## SnSi₅ (space group Imm2, no. 44), under uniaxial strain of -3% in the [001] direction
PBEsol results
strain energy: 6.271 meV atom⁻¹
tension-positive uniaxial stress: -2.909 GPa

## RbPbTlBr₆ (space group P312, no. 149), (11-20) in-plane biaxial strain of +1.5%
r2SCAN+rVV10 results
strain energy: 0.472 meV atom⁻¹
direction-averaged in-plane stress σ_ip (positive for tension): 0.129 GPa

## ordered In₀.₂₅Ga₀.₇₅N (space group P-4m2, no. 115), uniaxially strained by +2.25% along [100], zero transverse strain
PBEsol results
strain energy: 5.383 meV atom⁻¹
tension-positive uniaxial stress: 6.796 GPa

## ZrO₂ (space group P4₂/nmc, no. 137), under uniaxial strain of -2% in the [001] direction
rigid-ion Morse (force field) results
remark: doubtful
strain energy: 9.015 meV atom⁻¹
tension-positive uniaxial stress: -13.23 GPa

## Ba₄As₂HBr (space group R-3m, no. 166), (0001) in-plane biaxial strain of -1.5%
PBEsol results
strain energy: 1.645 meV atom⁻¹
direction-averaged in-plane stress σ_ip (positive for tension): -0.544 GPa

## NiPtCu₈ (space group P4/m, no. 83), (001) in-plane biaxial strain of +1.6%
HSE06 results
strain energy: 2.432 meV atom⁻¹
direction-averaged in-plane stress σ_ip (positive for tension): 1.972 GPa

## PdO₂ (space group P6₃mc, no. 186), (0001) in-plane biaxial strain of +1.5%
rev-vdW-DF2 results
strain energy: 5.260 meV atom⁻¹
direction-averaged in-plane stress σ_ip (positive for tension): 4.965 GPa

## SiSn (space group Pmma), +3.6% biaxial strain in the (001) plane, other dimensions held
PET-OMAD-S (machine-learned potential) results
strain energy: 25.08 meV atom⁻¹
direction-averaged in-plane stress σ_ip (positive for tension): 3.881 GPa

## AlNbO4 (space group P2/c), +2% biaxial strain in the (100) plane
r²SCAN results
strain energy: 7.714 meV atom⁻¹
direction-averaged in-plane stress σ_ip (positive for tension): 6.185 GPa

## ScI₃ (space group R-3, no. 148), (0001) in-plane biaxial strain of -3%
rVV10 results
strain energy: 10.42 meV atom⁻¹
direction-averaged in-plane stress σ_ip (positive for tension): -1.585 GPa

## HfSSe (space group P3m1, no. 156), (0001) in-plane biaxial strain of +1%
r2SCAN+D3(BJ) results
strain energy: 2.358 meV atom⁻¹
direction-averaged in-plane stress σ_ip (positive for tension): 1.563 GPa

## ordered Ga₀.₇₅Al₀.₂₅P₀.₅Sb₀.₅ (space group P3m1, no. 156), under uniaxial strain of +2% in the [11-20] direction
HSE06 results
strain energy: 3.034 meV atom⁻¹
tension-positive uniaxial stress: 1.980 GPa

## KLa₂NbO₆ (space group C2/m, no. 12), biaxially strained by +3% in the (010) plane, cell otherwise fixed
PBEsol results
strain energy: 17.38 meV atom⁻¹
direction-averaged in-plane stress σ_ip (positive for tension): 5.347 GPa

## ordered ZnSn₀.₅Si₀.₅O₃ (space group R3, no. 146), (11-20) in-plane biaxial strain of +3.6%
r2SCAN+rVV10 results
strain energy: 28.20 meV atom⁻¹
direction-averaged in-plane stress σ_ip (positive for tension): 12.21 GPa

## Hf₂V₃Pt (space group R-3m, no. 166), under uniaxial strain of -0.75% in the [0001] direction
PET-OMAD-S (machine-learned potential) results
strain energy: 0.557 meV atom⁻¹
tension-positive uniaxial stress: -1.489 GPa

## Na₂YBiTe₃Se (space group Pm, no. 6), (010) in-plane biaxial strain of +2%
r²SCAN results
strain energy: 4.646 meV atom⁻¹
direction-averaged in-plane stress σ_ip (positive for tension): 1.157 GPa

## fluorite-type LaH2 (space group Fm-3m), +2% biaxial strain in the (110) plane
PET-OMat-S (machine-learned potential) results
strain energy: 4.724 meV atom⁻¹
direction-averaged in-plane stress σ_ip (positive for tension): 2.415 GPa

## BaSrMgB₂S₆ (space group Cm, no. 8), (100) in-plane biaxial strain of -2%
PET-MAD-S 1.6 (machine-learned potential) results
strain energy: 6.259 meV atom⁻¹
direction-averaged in-plane stress σ_ip (positive for tension): -2.367 GPa

## NiAs-type MgSe, (0001) in-plane biaxial strain of +1.5%
r2SCAN+D3(BJ) results
strain energy: 4.454 meV atom⁻¹
direction-averaged in-plane stress σ_ip (positive for tension): 2.348 GPa

## ordered CdSe₀.₆Te₀.₄ (space group Imm2, no. 44), (010) in-plane biaxial strain of +1.6%
PET-OMAD-S+D3(BJ) (machine-learned potential) results
strain energy: 3.242 meV atom⁻¹
direction-averaged in-plane stress σ_ip (positive for tension): 1.118 GPa

## YBiO₂I₂ (space group P4mm, no. 99), (001) in-plane biaxial strain of +2%
rVV10 results
strain energy: 7.618 meV atom⁻¹
direction-averaged in-plane stress σ_ip (positive for tension): 2.396 GPa

## LaTaO4 (space group Cmc21), +3% biaxial strain in the (100) plane
PBEsol results
strain energy: 15.21 meV atom⁻¹
direction-averaged in-plane stress σ_ip (positive for tension): 5.727 GPa

## Al₂B₃N₅ (space group Imm2, no. 44), (001) in-plane biaxial strain of -1%
PBEsol results
strain energy: 2.643 meV atom⁻¹
direction-averaged in-plane stress σ_ip (positive for tension): -5.457 GPa

## rock-salt SrO (space group Fm-3m), -0.5% uniaxial strain along [110]
SG4 results
strain energy: 0.227 meV atom⁻¹
tension-positive uniaxial stress: -0.717 GPa